Crystal; System; Method; Remark; Result
Ru (0001), bare; "HfCl4 adsorbed on a full inhibitor layer of CF3C2H4SH (bound by CF3C2H4SH → C3H4SF3* + ½ H2; 5.7 per nm²), less one molecule per cell,, 1.57 nm² surface unit cell, gas-phase pressure of 10 Pa"; transition-state theory on optB88-vdW//r2SCAN+rVV10; "not checked against measurements; the reference layer relaxed to a lower form; with estimated vibrations"; log10 of the equilibrium fractional coverage by the intact molecule, ignoring reactions (250 °C) -8.7
clean, unfunctionalized surface of amorphous HfO2; Mo(CO)6 adsorbed, A = 1.19 nm² per cell; optB88-vdW//r2SCAN+rVV10; "not checked against measurements; one patch of a glass that a learned potential made"; molecular adsorption energy (negative if bound) -1.09 eV
Cu (111), bare; "reaction C4H9S* + H2 → Et2S + H* at a full inhibitor layer of diethyl sulfide (bound by Et2S → C4H9S* + ½ H2; 2.7 per nm²), 1.48 nm² surface unit cell, gas-phase pressure of 10 Pa"; transition-state theory on optB88-vdW//r2SCAN+rVV10; r2SCAN+rVV10 missed its lab check on layers' densities and losses; "log10 of the reverse rate constant in s⁻¹ (250 °C) -0.5; log10 of the reaction probability per collision (250 °C) -8.8"
methylated amorphous SiO2 (a model of SiOCH), with 2.8 Si-CH3 and 1.4 OH per nm²; "TiI4 adsorbed on a full inhibitor layer of (dimethylamino)trimethylsilane (bound by SiMe3(NMe2) + H* → SiC3H9* + C2H7N; 0.7 per nm²), 1.45 nm² cell"; optB88-vdW//r2SCAN+rVV10; "not checked against measurements; one patch of a glass that a learned potential made; the slab may have a lower form"; molecular adsorption energy (negative if bound) -0.83 eV
bare TiN(100); "tricarbonyl(trimethylenemethane)ruthenium adsorbed on a full inhibitor layer of butylsilane (bound by SiH3(nBu) → SiC4H11* + ½ H2; 5.6 per nm²), less one molecule per cell,, 1.78 nm² cell"; r2SCAN+rVV10; not checked against measurements; molecular adsorption energy (negative if bound) -0.53 eV
W (110), bare; "trimethylaluminium adsorbed on a full inhibitor layer of butanethiol (bound by BuSH → C4H9S* + ½ H2; 6.1 per nm²), A = 1.48 nm² per cell"; r2SCAN+rVV10; -; "shortest distance from the molecule's Al to an inhibitor's H 3.19 Å; height of the precursor's Al above the undisturbed layer's top heavy atom 3.0 Å; net Bader charge of the adsorbed molecule 0.00 e"
amorphous WO3 with 4.1 OH/nm² (model of the native oxide on W); reaction Si(nPr)(OMe)3 → Si(nPr)(OMe)2* + OMe* (Si(nPr)(OMe)3 = trimethoxy(propyl)silane), 1.46 nm² surface unit cell, gas-phase pressure of 10 Pa; transition-state theory on ωB97M-V//r2SCAN+rVV10; "r2SCAN+rVV10 missed its lab check on sticking probabilities; a higher saddle may lie on the way; an unconfirmed saddle; from a constrained structure, not a true saddle; one patch of a glass that a learned potential made; the product can fall back, so it assumes a further step that takes 1 s; with estimated vibrations"; "log10 of the net rate per site in s⁻¹, ignoring competing reactions (150 °C) -5.2; log10 of the net rate per site in s⁻¹, ignoring competing reactions (250 °C) -7.7; log10 of the net rate per site in s⁻¹, ignoring competing reactions (350 °C) -9.5; log10 of the net rate per site in s⁻¹, ignoring competing reactions (450 °C) -10.7"